DFT results

[r²SCAN] InGaZnO4 quenched into the amorphous state at 270 K ps⁻¹, O atom (bonded to 2 Ga and 1 Zn; 3.45 Å from the defect) at an O vacancy holding one H (charge +1; as H on metal; the missing O was bonded to 2 In, 1 Ga and 1 Zn; nearest metals Ga at 1.8 Å, In at 2.2 Å, In at 2.3 Å, Zn at 2.4 Å and In at 3.6 Å) (remark: such values missed their lab check; a learned potential made the glass): electric quadrupole coupling constant C_Q of the O-17 nucleus = 5.30 MHz, quadrupole asymmetry parameter η = 0.24